First-principles data

With GGA-PBEsol, we obtain for the band of the bend of CH bonded to two C and Ru (the 5th highest in wavenumber of 6 such; 2 modes per cell) at the reacting site after the step O-H* + RuCpEt(CO)2 → O-Ru(C5H5)(CO)2* + C2H6 on α-cristobalite SiO2(101) surface with 4.9 single silanol groups per nm² (1.6 nm² surface cell) (remark: such values missed their lab check in r2SCAN+rVV10; the product may have lower forms) an intensity-weighted centroid of the harmonic frequencies of 921 1/cm.
Calculations on an unsupported (011) nanosheet comprising 8 cationic layers of m-Hf0.5Zr0.5O2 (P21/c) (Hf and Zr occupying alternate planes, O adatoms in a peroxide configuration, 3 per side per 38 Å² surface cell) with r2SCAN+rVV10 (remark: not checked against measurements; the k-mesh can miss a band edge) yield an electron affinity from the bulk band edge for the surface with the higher vacuum level of 4.21 eV and an electron affinity χ of the lower-E_vac face, referenced to the bulk conduction band minimum of 3.42 eV.